First-principles data

With DFT-r2SCAN, we obtain for interstitial C near the nitrided SiO2/4H-SiC(11-20) interface (0.9 Å into 4H-SiC from interface 2, bonded to 1 C + 2 Si at charge +2 and to 4 Si at charge -2) (remark: one site in one model; shallow levels aren't counted; the defect moves or rebonds away from this site) a stable charge with the Fermi level at the VBM of 4H-SiC of 1 e and a stable charge with the Fermi level at the CBM of 4H-SiC of -2 e.
With HISS, we obtain for an extra carbon atom in an interstitial position near the Al2O3/SiC(0001) boundary (4H polytype) (interface 2, 4H-SiC(000-1) (C face) against a-Al2O3, site 0.6 Å into the Al2O3, nearest neighbours 1 C + 1 O for charge +2 and 1 Al + 1 C + 1 O for charge -4) (remark: one site in one model; shallow levels aren't counted; includes a wider rearrangement of the stack) a stable charge with the Fermi level at the VBM of 4H-SiC of 0.00 e and a stable charge with the Fermi level at the CBM of 4H-SiC of -4 e.